At the DFT-LDA level, AlBP₂ (Cm) shows a mixing energy relative to BP and AlP in the P63mc structure of 164.2 meV atom⁻¹. At the DFT-LDA level, Al₅BP₆ (P31m) shows a mixing energy relative to BP and AlP in the P63mc structure of 77.65 meV atom⁻¹.